First-principles data

## Cd4BeTe5 (R3m)
r²SCAN+rVV10 results
magnetic moment: 0.00 μB/atom

## Li2NiTiO4 (P2/m)
r²SCAN+U results
magnetic moment: 0.00 μB/atom

## Sr24YIr7O48 (P-1)
r2SCAN results
remark: the magnetic order is undecided
magnetic moment: 0.05 μB/atom

## Ta2V3Os (R-3m)
r2SCAN results
magnetic moment: 0.00 μB/atom

## AgCu2PS4 (Pmn2_1)
HSE06 results
magnetic moment: 0.00 μB/atom

## Tl6TeO6 (R-3)
r2SCAN results
magnetic moment: 0.00 μB/atom

## Mg4Ti5GeO16 (Cm)
r²SCANh results
magnetic moment: 0.00 μB/atom

## Rb2In2B2P4O16(OH)2 (P-1)
r2SCAN results
magnetic moment: 0.00 μB/atom

## Bi2(SO3)3 (P2_1/c)
HSE06 results
magnetic moment: 0.00 μB/atom

## CuRhTe4 (P2/m)
r²SCAN+rVV10 results
magnetic moment: 0.00 μB/atom

## Nb18Ga11Bi (C2)
r2SCAN results
magnetic moment: 0.00 μB/atom

## ScAgSn (P-62m)
r2SCAN results
magnetic moment: 0.00 μB/atom

## tetragonal BaO2
PBE0 results
magnetic moment: 0.00 μB/atom

## KNaTe (Pnma)
HSE06 results
magnetic moment: 0.00 μB/atom

## Ag2SiSe3 (P2_1/c)
r2SCAN results
magnetic moment: 0.00 μB/atom

## Lu7Y8ScO16(O2)8 (Cm)
r2SCAN results
magnetic moment: 0.00 μB/atom

## Na2MgSiO4 (Pc)
r2SCAN results
magnetic moment: 0.00 μB/atom

## orthorhombic perovskite SrZrO3 (Pnma)
r2SCAN results
magnetic moment: 0.00 μB/atom

## Zr2Te3 (R-3)
r2SCAN results
magnetic moment: 0.00 μB/atom

## Al2MoO6 (Pbcn)
r²SCAN+U results
magnetic moment: 0.00 μB/atom

## Zr3NiP2 (Pnma)
r2SCAN results
magnetic moment: 0.00 μB/atom

## BiTa7O19 (P-6c2)
HSE06 results
magnetic moment: 0.00 μB/atom

## Tl2MoO4 (C2)
r2SCAN results
magnetic moment: 0.00 μB/atom

## TiS3 (P21/m)
rev-vdW-DF2 results
magnetic moment: 0.00 μB/atom

## Na3Os4O12 (Im-3)
r2SCAN results
magnetic moment: 0.00 μB/atom

## double perovskite Sr2AlTaO6 (Fm-3m)
HSE06 results
magnetic moment: 0.00 μB/atom

## MgAgZn (Cmcm)
r2SCAN results
magnetic moment: 0.00 μB/atom

## ScZrOs2 (Fm-3m)
r2SCAN results
magnetic moment: 0.00 μB/atom

## 1T-HfSe2 (P-3m1)
optB86b-vdW results
magnetic moment: 0.00 μB/atom

## Ca3Au3In (Pnma)
r2SCAN results
magnetic moment: 0.00 μB/atom

## Bi15ScO24 (P1)
r²SCANh results
magnetic moment: 0.00 μB/atom

## SmThN2 (R-3m)
r2SCAN results
remark: 4f moments left out
magnetic moment: 0.00 μB/atom